At the r²SCAN level, YCoHfN$_3$ (space group Cm, monoclinic) (remark: the magnetic order is undecided) shows a largest atomic moment of 0.92 μB, a magnetisation of 0.17 T, a size of the spin polarisation at Fermi level of 99 % and a lead of parallel spins over the best other order of 2.3 meV per magnetic atom. According to r²SCAN, Cr$_2$Mn$_3$SiC (space group Fd-3m, cubic) has a largest atomic moment of 2.81 μB, a magnetisation of 0.37 T and a size of the spin polarisation at Fermi level of 57 %. At the r²SCAN level, Hf$_2$NbCrC$_4$ (space group R-3m, rhombohedral) shows a largest atomic moment of 2.03 μB, a magnetisation of 0.00 T, a size of the spin polarisation at Fermi level of 0.00 % and a lead of parallel spins over the best other order of -56 meV per magnetic atom. At the r²SCAN+rVV10 level, ZrMo$_2$O$_7$ (space group Cmmm, orthorhombic) (remark: the magnetic order is undecided) shows a largest atomic moment of 0.34 μB, a magnetisation of 0.00 T, a size of the spin polarisation at Fermi level of 0.00 % and a lead of parallel spins over the best other order of -2 meV per magnetic atom. According to r²SCAN+rVV10, ScGa$_2$CrSe$_6$ (space group Cm, monoclinic) has a largest atomic moment of 2.94 μB, a magnetisation of 0.00 T and a lead of parallel spins over the best other order of -8 meV per magnetic atom. According to r²SCAN, HfMnZn2 (space group P-6m2) has a largest atomic moment of 4.13 μB, a magnetisation of 0.37 T, a size of the spin polarisation at Fermi level of 21 % and a lead of parallel spins over the best other order of -49 meV per magnetic atom. According to r²SCAN, Fe$_2$PdSn (space group I4/mmm, tetragonal) has a largest atomic moment of 2.99 μB, a magnetisation of 1.10 T, a size of the spin polarisation at Fermi level of 37 % and a lead of parallel spins over the best other order of 42 meV per magnetic atom. According to r²SCAN, VPt2Al3 (space group P21/m) has a largest atomic moment of 2.20 μB, a magnetisation of 0.00 T, a size of the spin polarisation at Fermi level of 0.00 % and a lead of parallel spins over the best other order of -28 meV per magnetic atom.